Relaxed structures from a DFT study of these cases:
- Si on Ga's site with added H near the interface of pseudomorphic Al0.25Ga0.75N on GaN(0001)
- Si on Ga's site near the interface of pseudomorphic Al0.25Ga0.75N on GaN(0001)

They can include metastable forms and reference structures, such as a clean host or a free molecule. Learned potentials proposed many of the starting structures, and made any amorphous part.

A periodic cell (Al20Ga139HN160Si), relaxed in HSE06:
321
Lattice="12.7344 0 0 0 11.0283 0 0 0 25.7721" pbc="T T T"
N 3.179 1.835 0.663
N 6.361 1.838 0.706
N 9.545 1.835 0.663
N 12.729 1.836 0.709
N 1.585 4.59 0.708
N 4.773 4.591 0.704
N 7.951 4.591 0.708
N 11.138 4.59 0.704
N 6.362 7.348 0.663
N 12.729 7.348 0.66
N 3.18 7.35 0.705
N 9.545 7.351 0.705
N 1.589 10.104 0.707
N 4.769 10.105 0.706
N 7.955 10.104 0.703
N 11.134 10.104 0.704
Ga 1.592 0.918 1.33
Ga 4.766 0.918 1.33
Ga 7.958 0.918 1.328
Ga 11.132 0.917 1.329
Ga 3.179 3.667 1.33
Ga 6.361 3.673 1.344
Ga 9.546 3.667 1.33
Ga 12.729 3.672 1.342
Ga 1.582 6.433 1.329
Ga 4.775 6.432 1.331
Ga 7.949 6.433 1.331
Ga 11.142 6.432 1.328
Ga 3.179 9.186 1.342
Ga 6.362 9.181 1.33
Ga 9.545 9.187 1.341
Ga 12.728 9.181 1.328
N 1.589 0.917 3.288
N 4.769 0.917 3.288
N 7.955 0.917 3.286
N 11.136 0.917 3.287
N 3.179 3.671 3.288
N 6.362 3.673 3.296
N 9.546 3.671 3.288
N 12.729 3.673 3.295
N 1.585 6.431 3.287
N 4.772 6.431 3.288
N 7.952 6.431 3.288
N 11.139 6.431 3.286
N 3.179 9.187 3.295
N 6.362 9.185 3.288
N 9.546 9.187 3.295
N 12.729 9.185 3.286
Ga 3.179 1.835 3.928
Ga 6.362 1.833 3.925
Ga 9.546 1.834 3.927
Ga 12.729 1.834 3.924
Ga 1.588 4.593 3.924
Ga 4.77 4.592 3.925
Ga 7.955 4.592 3.925
Ga 11.137 4.593 3.923
Ga 3.179 7.348 3.924
Ga 6.362 7.349 3.928
Ga 9.546 7.348 3.924
Ga 12.73 7.349 3.926
Ga 1.586 10.106 3.924
Ga 4.771 10.107 3.925
Ga 7.953 10.107 3.924
Ga 11.139 10.107 3.924
N 3.18 1.835 5.884
N 6.363 1.834 5.883
N 9.546 1.835 5.883
N 12.73 1.835 5.881
N 1.589 4.592 5.881
N 4.771 4.592 5.882
N 7.954 4.592 5.882
N 11.138 4.593 5.88
N 3.18 7.349 5.881
N 6.362 7.35 5.884
N 9.546 7.349 5.881
N 12.73 7.35 5.882
N 1.588 10.107 5.881
N 4.772 10.107 5.882
N 7.954 10.107 5.881
N 11.139 10.107 5.881
Ga 1.587 0.916 6.517
Ga 4.772 0.915 6.521
Ga 7.954 0.916 6.52
Ga 11.138 0.917 6.518
Ga 3.18 3.673 6.519
Ga 6.362 3.672 6.519
Ga 9.547 3.674 6.516
Ga 12.73 3.674 6.516
Ga 1.588 6.43 6.518
Ga 4.77 6.429 6.518
Ga 7.955 6.43 6.518
Ga 11.138 6.43 6.516
Ga 3.18 9.188 6.518
Ga 6.363 9.189 6.518
Ga 9.546 9.188 6.517
Ga 12.73 9.188 6.517
N 1.588 0.917 8.473
N 4.773 0.915 8.478
N 7.954 0.916 8.477
N 11.138 0.919 8.475
N 3.181 3.673 8.476
N 6.362 3.672 8.478
N 9.547 3.674 8.472
N 12.73 3.675 8.474
N 1.589 6.431 8.474
N 4.771 6.429 8.473
N 7.954 6.43 8.474
N 11.139 6.43 8.471
N 3.182 9.188 8.477
N 6.364 9.19 8.474
N 9.546 9.19 8.475
N 12.73 9.189 8.473
Ga 3.18 1.834 9.111
Ga 6.364 1.833 9.116
Ga 9.546 1.838 9.11
Ga 12.732 1.836 9.11
Ga 1.589 4.592 9.109
Ga 4.771 4.593 9.115
Ga 7.956 4.59 9.107
Ga 11.137 4.594 9.111
Ga 3.181 7.349 9.111
Ga 9.548 7.35 9.105
Ga 12.73 7.35 9.107
Ga 6.36 7.352 9.105
Ga 1.588 10.108 9.11
Ga 4.774 10.107 9.117
Ga 7.954 10.107 9.115
Ga 11.139 10.109 9.11
N 0 1.838 11.065
N 3.182 1.833 11.066
N 6.365 1.832 11.076
N 9.543 1.843 11.065
N 1.592 4.591 11.064
N 4.772 4.594 11.076
N 7.956 4.589 11.063
N 11.135 4.596 11.069
N 3.185 7.349 11.068
N 9.546 7.348 11.061
N 12.731 7.349 11.06
N 6.359 7.354 11.058
N 1.589 10.11 11.065
N 4.779 10.106 11.077
N 7.953 10.107 11.074
N 11.139 10.112 11.067
Ga 1.589 0.917 11.71
Ga 4.771 0.916 11.712
Ga 7.96 0.916 11.714
Ga 11.137 0.927 11.699
Ga 3.179 3.668 11.707
Ga 6.366 3.672 11.701
Ga 9.547 3.677 11.713
Ga 12.729 3.678 11.698
Ga 1.591 6.43 11.696
Ga 4.776 6.434 11.711
Ga 7.948 6.43 11.677
Ga 11.139 6.435 11.705
Ga 3.179 9.189 11.7
Ga 6.368 9.183 11.72
Ga 9.549 9.186 11.696
Ga 12.733 9.189 11.701
N 11.104 0.959 13.65
N 12.726 3.686 13.645
N 1.571 6.443 13.647
N 7.908 6.439 13.626
N 3.181 9.19 13.648
N 9.552 9.175 13.646
N 1.616 0.934 13.67
N 4.747 0.929 13.675
N 7.992 0.928 13.677
N 3.181 3.633 13.668
N 6.37 3.673 13.66
N 9.54 3.66 13.684
N 4.811 6.448 13.681
N 11.158 6.46 13.667
N 6.375 9.141 13.693
N 12.732 9.158 13.652
Al 0.01 7.35 14.25
Al 3.18 1.828 14.274
Ga 6.37 1.83 14.29
Ga 12.73 1.848 14.285
Al 9.546 1.851 14.273
Ga 1.588 4.594 14.284
Ga 4.768 4.585 14.284
Ga 7.949 4.612 14.274
Ga 11.145 4.614 14.307
Al 6.379 7.335 14.269
Ga 9.514 7.333 14.26
Ga 3.18 7.353 14.282
Ga 1.581 10.102 14.301
Ga 4.775 10.099 14.29
Ga 7.98 10.099 14.312
Ga 11.141 10.128 14.262
N 0.056 7.323 16.113
N 3.187 1.818 16.168
N 0.002 1.898 16.239
N 6.382 1.879 16.246
N 9.529 1.892 16.169
N 1.571 4.57 16.239
N 4.797 4.564 16.24
N 6.468 7.261 16.215
N 9.317 7.251 16.216
N 3.216 7.382 16.239
N 4.772 10.065 16.247
N 11.106 10.178 16.182
N 11.169 4.628 16.258
N 7.899 4.716 16.287
N 1.607 10.076 16.251
N 8.04 10.066 16.264
Ga 1.585 0.907 16.842
Ga 4.776 0.912 16.844
Ga 7.984 0.907 16.849
Ga 11.127 0.958 16.829
Ga 3.173 3.647 16.845
Al 6.351 3.679 16.847
Al 12.727 3.699 16.843
Ga 1.597 6.431 16.832
Si 7.917 6.42 16.823
Al 3.177 9.187 16.841
Ga 9.567 3.714 16.854
Ga 4.778 6.411 16.853
Ga 11.135 6.552 16.889
Al 9.659 9.106 16.891
Ga 12.652 9.146 16.854
Ga 6.414 9.181 16.853
H 11.049 8.235 17.43
N 7.912 6.447 18.623
N 6.356 3.676 18.731
N 12.731 3.667 18.737
N 3.181 9.186 18.733
N 1.622 0.936 18.801
N 4.739 0.933 18.8
N 7.978 0.941 18.806
N 11.1 0.937 18.795
N 3.178 3.634 18.802
N 9.538 3.635 18.802
N 1.553 6.449 18.796
N 4.8 6.444 18.799
N 6.356 9.148 18.8
N 0.013 9.162 18.829
N 9.498 9.21 18.791
N 11.166 6.4 18.859
Al 3.176 1.833 19.403
Ga 6.359 1.843 19.406
Al 9.542 1.83 19.403
Ga 12.73 1.836 19.402
Ga 1.576 4.589 19.405
Ga 4.768 4.585 19.409
Ga 7.945 4.582 19.381
Ga 11.148 4.565 19.426
Ga 3.171 7.359 19.404
Al 6.356 7.352 19.373
Ga 9.563 7.366 19.386
Al 12.723 7.351 19.409
Ga 1.597 10.106 19.409
Ga 4.758 10.1 19.404
Ga 7.941 10.117 19.426
Ga 11.128 10.098 19.405
N 3.179 1.834 21.294
N 9.541 1.835 21.294
N 7.918 4.585 21.336
N 6.374 7.341 21.263
N 12.73 7.347 21.301
N 9.53 7.378 21.345
N 6.36 1.876 21.363
N 12.729 1.868 21.364
N 1.553 4.572 21.364
N 4.8 4.574 21.361
N 11.168 4.559 21.382
N 3.18 7.386 21.362
N 1.624 10.089 21.371
N 4.738 10.085 21.362
N 7.972 10.094 21.381
N 11.102 10.088 21.368
Ga 1.594 0.919 21.968
Ga 4.762 0.919 21.966
Ga 7.957 0.924 21.973
Ga 11.128 0.919 21.967
Ga 3.176 3.662 21.967
Al 6.361 3.676 21.96
Ga 9.541 3.662 21.965
Al 12.731 3.666 21.973
Ga 1.579 6.433 21.968
Ga 4.781 6.435 21.957
Ga 7.945 6.434 21.971
Ga 11.141 6.429 21.956
Al 3.178 9.187 21.969
Ga 6.359 9.173 21.964
Al 9.539 9.187 21.957
Ga 12.73 9.18 21.964
N 1.621 0.936 23.926
N 4.736 0.935 23.923
N 7.986 0.936 23.928
N 11.101 0.936 23.925
N 3.179 3.633 23.924
N 9.539 3.633 23.922
N 6.364 3.675 23.854
N 12.73 3.671 23.866
N 1.553 6.448 23.925
N 7.917 6.448 23.922
N 11.168 6.45 23.917
N 4.807 6.45 23.915
N 6.359 9.141 23.921
N 12.729 9.148 23.924
N 3.179 9.186 23.863
N 9.543 9.183 23.855
Al 3.179 1.834 24.535
Ga 6.361 1.841 24.525
Al 9.544 1.835 24.536
Ga 12.729 1.838 24.528
Ga 1.583 4.589 24.527
Ga 4.775 4.59 24.521
Ga 7.948 4.589 24.529
Ga 11.14 4.589 24.521
Al 6.361 7.347 24.537
Al 12.728 7.349 24.53
Ga 3.179 7.353 24.524
Ga 9.546 7.354 24.524
Ga 1.59 10.103 24.525
Ga 4.766 10.102 24.525
Ga 7.957 10.101 24.52
Ga 11.131 10.102 24.521
